Relaxed structures from a DFT study of Pd on Ge's site at the perfect screw dislocation in Ge (Fd-3m)

They can include metastable forms and reference structures, such as a clean host or a free molecule. Learned potentials proposed many of the starting structures, and made any amorphous part.

The defect in the dipole's cell (Ge575Pd), relaxed in r2SCAN:
576
Lattice="21.2816 -19.7002 2.0054 20.7081 19.7002 -2.014 0 0 16.0607" pbc="T T T"
Ge 30.177 10.259 -1.015
Ge 27.841 9.492 -0.791
Ge 13.868 6.907 -0.653
Ge 13.869 9.366 -0.717
Ge 25.531 6.211 -0.585
Ge 16.188 10.208 -0.582
Ge 23.179 10.279 -0.574
Ge 25.488 13.589 -0.614
Ge 18.559 6.139 -0.486
Ge 20.874 6.981 -0.48
Ge 20.859 9.441 -0.526
Ge 16.182 12.67 -0.548
Ge 23.168 12.743 -0.52
Ge 18.499 13.507 -0.475
Ge 18.596 3.681 -0.335
Ge 18.471 15.966 -0.339
Ge 20.78 16.818 -0.317
Ge 20.712 19.275 -0.059
Ge 16.457 0.383 -0.019
Ge 23.38 0.443 -0.008
Ge 40.803 0.403 0.001
Ge 14.197 -0.47 0.059
Ge 5.836 0.47 0.086
Ge 30.074 0.594 0.114
Ge 21.089 -2.867 0.288
Ge 25.761 -3.647 0.441
Ge 14.119 -2.934 0.381
Ge 5.713 2.92 0.376
Ge 36.074 3.63 0.381
Ge 33.761 2.763 0.489
Ge 28.067 -2.769 0.588
Ge 8.046 3.671 0.635
Ge 11.829 -6.291 0.746
Ge 11.839 -3.872 0.67
Ge 8.045 6.152 0.741
Ge 30.435 -6.921 0.917
Ge 31.366 6.992 0.857
Ge 31.368 9.448 0.94
Ge 30.447 -9.405 0.98
Ge 10.354 9.43 1.023
Ge 9.475 -6.981 1.078
Ge 10.357 6.959 1.1
Ge 32.763 -6.15 1.24
Ge 29.014 3.904 1.249
Ge 29.016 6.313 1.184
Ge 12.691 10.203 1.242
Ge 32.749 -3.669 1.34
Ge 26.68 10.288 1.274
Ge 26.675 12.757 1.34
Ge 7.064 -2.775 1.438
Ge 12.757 2.802 1.412
Ge 15.053 6.109 1.403
Ge 24.368 6.998 1.448
Ge 17.362 9.404 1.443
Ge 24.356 9.462 1.416
Ge 15.005 13.489 1.447
Ge 26.737 2.98 1.531
Ge 22.048 6.165 1.534
Ge 17.374 6.944 1.494
Ge 19.68 10.243 1.482
Ge 19.667 12.701 1.526
Ge 21.982 13.542 1.514
Ge 4.749 -3.642 1.559
Ge 35.086 -2.928 1.589
Ge 15.076 3.648 1.557
Ge 10.759 -0.566 1.679
Ge 19.774 2.857 1.707
Ge 22.082 3.705 1.68
Ge 21.948 16 1.659
Ge 34.95 -0.48 1.871
Ge 17.557 -0.451 2.046
Ge 2.287 0.437 1.986
Ge 12.976 0.373 1.973
Ge 19.862 0.405 1.999
Ge 37.278 0.376 1.981
Ge 26.865 0.562 1.954
Ge 24.563 -0.36 2.081
Ge 6.975 -0.34 2.116
Ge 20.037 -16.841 2.269
Ge 22.343 -15.985 2.296
Ge 22.276 -3.676 2.332
Ge 17.602 -2.907 2.289
Ge 37.247 2.825 2.343
Ge 22.319 -13.526 2.435
Ge 19.966 -6.989 2.449
Ge 15.293 -3.749 2.39
Ge 24.597 -2.823 2.405
Ge 4.542 3.739 2.39
Ge 17.658 -12.76 2.472
Ge 24.634 -12.684 2.517
Ge 17.651 -10.296 2.528
Ge 19.97 -9.452 2.489
Ge 15.305 -6.206 2.526
Ge 22.284 -6.141 2.467
Ge 15.338 -13.602 2.557
Ge 24.631 -10.222 2.555
Ge 26.947 -6.916 2.645
Ge 10.627 -2.892 2.617
Ge 32.558 3.64 2.62
Ge 12.992 -9.486 2.73
Ge 26.948 -9.377 2.702
Ge 12.993 -7.037 2.74
Ge 29.979 0.599 2.694
Ge 29.238 -3.521 2.793
Ge 9.201 3.008 2.768
Ge 32.545 6.109 2.781
Ge 29.253 -6.05 2.866
Ge 30.177 10.266 3.008
Ge 9.105 0.597 3.051
Ge 30.213 2.977 3.144
Ge 33.97 -7.042 3.242
Ge 8.3 -6.13 3.158
Ge 11.548 6.119 3.177
Ge 8.316 -3.655 3.282
Ge 11.553 3.647 3.321
Ge 27.852 7.014 3.265
Ge 13.861 9.403 3.302
Ge 27.847 9.476 3.26
Ge 31.589 -2.87 3.371
Ge 13.873 6.936 3.367
Ge 16.187 10.218 3.433
Ge 23.175 10.269 3.438
Ge 25.484 13.575 3.389
Ge 18.55 6.13 3.526
Ge 25.538 6.178 3.453
Ge 20.867 6.973 3.53
Ge 20.855 9.433 3.486
Ge 16.175 12.677 3.465
Ge 23.166 12.732 3.491
Ge 18.492 13.517 3.541
Ge 36.268 -3.752 3.587
Ge 3.544 -2.839 3.628
Ge 16.27 2.819 3.624
Ge 25.57 3.709 3.572
Ge 38.579 -2.911 3.689
Ge 23.254 2.884 3.708
Ge 18.583 3.67 3.672
Ge 18.464 15.977 3.678
Ge 20.772 16.824 3.703
Ge 38.519 -0.453 3.927
Pd 28.076 -0.428 3.851
Ge 3.378 -0.394 3.982
Ge 21.035 -0.424 4.029
Ge 16.32 0.373 3.998
Ge 23.328 0.43 4.015
Ge 33.868 0.378 3.986
Ge 40.825 0.399 3.985
Ge 20.689 19.278 3.981
Ge 13.999 -0.487 4.106
Ge 5.637 0.458 4.067
Ge 23.519 -16.809 4.275
Ge 18.855 -16.029 4.311
Ge 18.77 -3.73 4.313
Ge 21.078 -2.879 4.298
Ge 31.598 -0.536 4.265
Ge 18.791 -6.189 4.449
Ge 14.115 -2.936 4.394
Ge 5.712 2.921 4.393
Ge 36.056 3.644 4.413
Ge 18.829 -13.569 4.458
Ge 25.805 -13.503 4.526
Ge 21.145 -12.724 4.453
Ge 21.136 -10.263 4.5
Ge 23.455 -9.423 4.548
Ge 16.476 -7.027 4.521
Ge 23.446 -6.962 4.504
Ge 25.767 -3.666 4.481
Ge 14.165 -12.786 4.614
Ge 16.479 -9.487 4.552
Ge 25.766 -6.131 4.617
Ge 11.781 -3.686 4.647
Ge 33.733 2.805 4.553
Ge 28.127 -12.687 4.705
Ge 14.164 -10.33 4.686
Ge 28.125 -10.229 4.724
Ge 11.782 -6.165 4.748
Ge 7.992 3.858 4.691
Ge 28.033 -2.719 4.766
Ge 8 6.279 4.772
Ge 30.45 -6.968 4.912
Ge 31.351 6.932 4.862
Ge 31.352 9.403 4.948
Ge 30.451 -9.436 4.977
Ge 10.36 9.434 5.038
Ge 9.467 -6.968 5.106
Ge 10.354 6.971 5.107
Ge 32.807 -6.284 5.235
Ge 29.04 6.106 5.209
Ge 32.813 -3.863 5.303
Ge 29.05 3.61 5.287
Ge 12.69 10.215 5.286
Ge 26.661 10.31 5.287
Ge 7.075 -2.818 5.418
Ge 15.051 6.093 5.415
Ge 24.349 9.46 5.43
Ge 26.658 12.767 5.36
Ge 26.757 2.742 5.527
Ge 12.767 2.763 5.458
Ge 22.039 6.165 5.547
Ge 17.371 6.938 5.509
Ge 24.356 6.995 5.458
Ge 17.361 9.401 5.455
Ge 19.681 10.241 5.493
Ge 19.67 12.702 5.536
Ge 15.008 13.489 5.469
Ge 21.989 13.545 5.524
Ge 4.755 -3.664 5.56
Ge 35.093 -2.937 5.596
Ge 15.084 3.625 5.574
Ge 9.074 0.55 5.694
Ge 19.761 2.856 5.716
Ge 22.069 3.706 5.685
Ge 21.959 16.007 5.669
Ge 26.853 0.216 5.848
Ge 35.127 -0.472 5.893
Ge 17.549 -0.456 6.009
Ge 6.857 -0.389 5.98
Ge 19.837 0.4 5.978
Ge 37.401 0.376 5.984
Ge 24.492 -0.431 6.052
Ge 12.859 0.328 6.134
Ge 2.283 0.434 6.053
Ge 20.04 -16.847 6.277
Ge 22.347 -15.998 6.305
Ge 22.225 -3.715 6.348
Ge 17.59 -2.911 6.294
Ge 37.266 2.819 6.347
Ge 22.322 -13.538 6.448
Ge 15.284 -3.76 6.407
Ge 24.528 -2.875 6.409
Ge 4.538 3.737 6.403
Ge 17.652 -12.76 6.491
Ge 24.637 -12.698 6.532
Ge 17.644 -10.301 6.546
Ge 19.961 -9.462 6.508
Ge 19.948 -7.006 6.47
Ge 15.299 -6.219 6.533
Ge 22.261 -6.168 6.486
Ge 15.332 -13.597 6.587
Ge 24.626 -10.241 6.571
Ge 9.203 2.874 6.637
Ge 12.975 -9.503 6.714
Ge 26.952 -9.433 6.714
Ge 12.976 -7.04 6.704
Ge 26.943 -6.971 6.66
Ge 32.498 3.633 6.691
Ge 29.264 -3.718 6.762
Ge 10.628 -3.02 6.78
Ge 32.519 6.107 6.814
Ge 29.268 -6.175 6.872
Ge 31.678 -0.618 6.941
Ge 30.171 10.242 7.013
Ge 10.73 -0.61 7.068
Ge 8.278 -6.127 7.184
Ge 31.61 -3.029 7.236
Ge 11.529 6.112 7.186
Ge 27.841 7.002 7.217
Ge 27.839 9.46 7.236
Ge 33.969 -7.027 7.302
Ge 8.276 -3.657 7.331
Ge 30.187 2.856 7.344
Ge 11.514 3.637 7.305
Ge 13.869 9.365 7.31
Ge 25.543 6.129 7.425
Ge 13.868 6.906 7.376
Ge 16.187 10.208 7.448
Ge 25.486 13.589 7.415
Ge 25.568 3.642 7.542
Ge 18.556 6.138 7.543
Ge 20.871 6.98 7.547
Ge 20.857 9.441 7.503
Ge 23.177 10.279 7.452
Ge 16.182 12.67 7.479
Ge 23.167 12.743 7.509
Ge 36.27 -3.753 7.598
Ge 3.564 -2.842 7.632
Ge 16.285 2.827 7.65
Ge 18.498 13.509 7.554
Ge 38.576 -2.909 7.714
Ge 23.239 2.868 7.705
Ge 18.591 3.68 7.69
Ge 18.472 15.968 7.688
Ge 20.779 16.821 7.712
Ge 33.821 0.319 7.864
Ge 38.51 -0.455 7.981
Ge 3.517 -0.393 8.004
Ge 20.975 -0.434 8.029
Ge 16.455 0.381 8.004
Ge 23.272 0.416 7.993
Ge 40.798 0.403 8.02
Ge 20.709 19.277 7.963
Ge 14.195 -0.471 8.085
Ge 27.827 -0.436 8.055
Ge 5.837 0.47 8.116
Ge 23.512 -16.808 8.3
Ge 18.865 -16.025 8.321
Ge 18.748 -3.732 8.329
Ge 21.052 -2.886 8.313
Ge 30.033 0.54 8.314
Ge 14.116 -2.936 8.41
Ge 5.714 2.919 8.406
Ge 36.067 3.622 8.417
Ge 18.834 -13.568 8.47
Ge 21.148 -12.725 8.464
Ge 21.137 -10.267 8.513
Ge 16.46 -7.033 8.54
Ge 23.444 -6.97 8.517
Ge 18.774 -6.191 8.465
Ge 25.749 -3.677 8.472
Ge 33.752 2.756 8.534
Ge 25.807 -13.506 8.552
Ge 14.143 -12.778 8.636
Ge 16.468 -9.492 8.569
Ge 23.454 -9.428 8.562
Ge 25.764 -6.137 8.621
Ge 14.141 -10.31 8.702
Ge 11.837 -3.877 8.7
Ge 28.077 -2.845 8.663
Ge 8.047 3.668 8.666
Ge 28.121 -12.672 8.774
Ge 28.124 -10.221 8.774
Ge 11.825 -6.298 8.776
Ge 8.045 6.147 8.774
Ge 30.464 -6.992 8.939
Ge 31.348 6.968 8.892
Ge 30.463 -9.453 9.005
Ge 31.357 9.429 8.972
Ge 9.471 -6.994 9.107
Ge 10.36 6.949 9.135
Ge 10.36 9.415 9.062
Ge 28.996 6.269 9.221
Ge 32.776 -6.173 9.266
Ge 28.985 3.847 9.289
Ge 12.696 10.193 9.274
Ge 26.679 10.282 9.294
Ge 32.776 -3.693 9.358
Ge 12.757 2.804 9.445
Ge 15.052 6.11 9.435
Ge 24.371 6.976 9.449
Ge 24.358 9.446 9.428
Ge 26.674 12.752 9.365
Ge 7.064 -2.775 9.468
Ge 17.374 6.943 9.525
Ge 17.36 9.404 9.473
Ge 19.678 10.243 9.512
Ge 15.01 13.484 9.478
Ge 21.979 13.544 9.542
Ge 4.748 -3.642 9.589
Ge 35.105 -2.937 9.615
Ge 26.711 2.896 9.593
Ge 15.077 3.647 9.589
Ge 22.048 6.158 9.557
Ge 19.664 12.702 9.557
Ge 10.762 -0.566 9.712
Ge 19.767 2.853 9.732
Ge 22.076 3.698 9.7
Ge 21.946 16.002 9.689
Ge 34.985 -0.486 9.885
Ge 2.285 0.438 10.012
Ge 12.98 0.374 10.005
Ge 19.838 0.4 10.027
Ge 26.627 0.438 9.958
Ge 37.302 0.376 10
Ge 17.54 -0.455 10.078
Ge 24.372 -0.41 10.056
Ge 6.974 -0.34 10.148
Ge 20.035 -16.842 10.297
Ge 22.342 -15.987 10.324
Ge 17.592 -2.912 10.322
Ge 15.285 -3.755 10.422
Ge 22.233 -3.705 10.354
Ge 24.539 -2.856 10.407
Ge 37.255 2.824 10.372
Ge 4.542 3.739 10.42
Ge 22.317 -13.529 10.465
Ge 17.652 -12.768 10.503
Ge 24.632 -12.689 10.547
Ge 19.961 -9.464 10.52
Ge 19.95 -7.004 10.48
Ge 22.264 -6.162 10.496
Ge 15.331 -13.609 10.59
Ge 17.643 -10.306 10.559
Ge 24.63 -10.229 10.586
Ge 15.298 -6.212 10.558
Ge 10.628 -2.894 10.647
Ge 26.947 -9.387 10.733
Ge 26.952 -6.93 10.675
Ge 32.548 3.643 10.667
Ge 12.983 -9.498 10.761
Ge 12.986 -7.047 10.771
Ge 29.313 -3.673 10.776
Ge 9.203 3.007 10.8
Ge 32.545 6.113 10.818
Ge 29.292 -6.141 10.878
Ge 30.099 0.593 10.945
Ge 30.176 10.269 11.036
Ge 9.106 0.597 11.083
Ge 8.299 -6.133 11.185
Ge 30.199 3.005 11.21
Ge 11.548 6.121 11.217
Ge 33.979 -7.054 11.272
Ge 8.316 -3.657 11.31
Ge 27.844 7.027 11.287
Ge 13.861 9.402 11.338
Ge 27.845 9.484 11.285
Ge 31.628 -2.907 11.39
Ge 11.554 3.648 11.357
Ge 13.874 6.935 11.402
Ge 25.484 13.575 11.414
Ge 25.526 6.198 11.47
Ge 20.857 9.43 11.513
Ge 16.188 10.217 11.467
Ge 23.178 10.264 11.456
Ge 16.175 12.676 11.501
Ge 23.167 12.728 11.514
Ge 36.278 -3.757 11.619
Ge 25.54 3.742 11.588
Ge 18.553 6.129 11.556
Ge 20.871 6.97 11.558
Ge 18.491 13.517 11.575
Ge 38.586 -2.912 11.72
Ge 3.541 -2.838 11.658
Ge 16.273 2.819 11.656
Ge 23.239 2.889 11.736
Ge 18.588 3.668 11.705
Ge 18.463 15.977 11.714
Ge 20.771 16.824 11.736
Ge 27.979 -0.351 11.892
Ge 38.535 -0.454 11.954
Ge 3.374 -0.393 12.011
Ge 16.328 0.374 12.039
Ge 23.28 0.437 12.042
Ge 33.979 0.377 12.017
Ge 40.836 0.401 12.012
Ge 20.688 19.279 12.016
Ge 14.003 -0.485 12.143
Ge 21.002 -0.424 12.067
Ge 5.634 0.459 12.098
Ge 23.519 -16.809 12.304
Ge 18.861 -16.028 12.341
Ge 18.765 -3.731 12.346
Ge 21.071 -2.878 12.329
Ge 31.771 -0.576 12.289
Ge 14.117 -2.934 12.428
Ge 5.711 2.922 12.424
Ge 36.072 3.649 12.444
Ge 18.832 -13.567 12.488
Ge 21.148 -12.721 12.483
Ge 21.139 -10.26 12.53
Ge 23.452 -6.955 12.529
Ge 18.788 -6.189 12.48
Ge 25.745 -3.642 12.48
Ge 25.805 -13.504 12.557
Ge 14.165 -12.785 12.646
Ge 16.478 -9.487 12.583
Ge 23.458 -9.417 12.577
Ge 16.474 -7.028 12.553
Ge 25.772 -6.11 12.634
Ge 28.061 -2.777 12.609
Ge 33.754 2.806 12.576
Ge 28.127 -12.688 12.736
Ge 14.164 -10.33 12.718
Ge 11.782 -3.684 12.678
Ge 7.992 3.86 12.722
Ge 28.126 -10.231 12.756
Ge 11.782 -6.164 12.778
Ge 8 6.28 12.804
Ge 31.361 6.961 12.894
Ge 30.454 -9.447 13.016
Ge 30.464 -6.987 12.953
Ge 31.359 9.426 12.979
Ge 9.467 -6.965 13.135
Ge 10.35 6.98 13.148
Ge 10.354 9.448 13.084
Ge 29.042 6.172 13.242
Ge 32.819 -6.298 13.267
Ge 32.83 -3.878 13.343
Ge 29.042 3.7 13.324
Ge 12.689 10.217 13.323
Ge 26.66 10.319 13.313
Ge 7.075 -2.818 13.447
Ge 15.053 6.093 13.447
Ge 26.658 12.774 13.387
Ge 12.769 2.764 13.491
Ge 17.375 6.936 13.541
Ge 24.352 7.017 13.483
Ge 17.364 9.399 13.487
Ge 24.346 9.474 13.456
Ge 19.685 10.239 13.524
Ge 15.006 13.49 13.506
Ge 4.755 -3.664 13.587
Ge 35.108 -2.937 13.628
Ge 26.717 2.931 13.594
Ge 15.086 3.626 13.608
Ge 22.042 6.169 13.58
Ge 19.672 12.701 13.567
Ge 21.992 13.541 13.553
Ge 9.072 0.55 13.725
Ge 22.073 3.71 13.724
Ge 21.96 16.004 13.699
Ge 19.767 2.858 13.752
Ge 35.192 -0.473 13.935
Ge 26.824 0.486 13.888
Ge 6.855 -0.389 14.01
Ge 24.519 -0.383 14.047
Ge 19.858 0.405 14.037
Ge 37.447 0.378 14.025
Ge 17.564 -0.452 14.057
Ge 2.282 0.435 14.085
Ge 12.86 0.33 14.169
Ge 20.046 -16.844 14.308
Ge 22.351 -15.994 14.335
Ge 17.599 -2.907 14.331
Ge 15.291 -3.754 14.441
Ge 22.255 -3.685 14.373
Ge 24.566 -2.83 14.431
Ge 37.28 2.823 14.377
Ge 4.539 3.741 14.434
Ge 22.326 -13.533 14.478
Ge 17.66 -12.751 14.521
Ge 19.97 -9.45 14.538
Ge 19.963 -6.99 14.498
Ge 22.279 -6.145 14.512
Ge 15.342 -13.59 14.617
Ge 24.641 -12.69 14.562
Ge 17.653 -10.291 14.576
Ge 24.632 -10.231 14.6
Ge 15.305 -6.212 14.565
Ge 12.982 -9.49 14.744
Ge 26.956 -9.413 14.739
Ge 12.982 -7.03 14.735
Ge 26.949 -6.946 14.682
Ge 29.263 -3.647 14.746
Ge 9.203 2.875 14.667
Ge 32.52 3.659 14.704
Ge 10.629 -3.018 14.811
Ge 32.535 6.13 14.839
Ge 29.268 -6.119 14.879
Ge 31.739 -0.608 14.899
Ge 10.729 -0.609 15.098
Ge 8.279 -6.123 15.213
Ge 11.529 6.113 15.218
Ge 33.965 -7.025 15.345
Ge 31.617 -3.009 15.255
Ge 30.202 2.93 15.34
Ge 11.513 3.638 15.337
Ge 27.842 7.045 15.255
Ge 8.277 -3.655 15.36
Ge 36.265 -3.752 15.639
Ge 25.549 3.761 15.595
Ge 3.565 -2.844 15.663
Ge 16.289 2.828 15.682
Ge 23.255 2.894 15.75
Ge 38.573 -2.909 15.751
Ge 33.849 0.327 15.878
Ge 38.518 -0.455 16.031
Ge 3.516 -0.394 16.035
Ge 27.856 -0.352 16.006
Ge 21.051 -0.412 16.084
Ge 23.513 -16.806 16.332
Ge 18.874 -16.019 16.351
Ge 18.775 -3.716 16.361
Ge 18.842 -13.561 16.5
Ge 21.155 -12.717 16.494
Ge 21.145 -10.257 16.543
Ge 23.456 -6.953 16.545
Ge 18.791 -6.177 16.495
Ge 25.808 -13.5 16.582
Ge 16.479 -9.48 16.599
Ge 23.461 -9.414 16.591
Ge 16.473 -7.02 16.569
Ge 25.773 -6.113 16.646
Ge 14.156 -12.762 16.663
Ge 14.152 -10.295 16.731
Ge 28.122 -12.662 16.802
Ge 28.122 -10.206 16.801
